First-principles data

TiGaAl (I41/amd, tetragonal)
functional: r2SCAN
mean Bader charge (Ti): 0.98 e
mean Bader charge (Ga): -0.96 e
mean Bader charge (Al): -0.03 e

Rb3RhF6 (C2/m)
functional: r2SCAN
electron effective mass: 5.90 electron masses